Computed values

[MACE-MPA-0+D3(BJ) (machine-learned potential)] Sb₄O₄SeS (Pm) (remark: doubtful: the cell and its end members may not have kept one structure): energy of mixing from Sb2O2S and Sb2O2Se in the P21/m structure = 3.875 meV/atom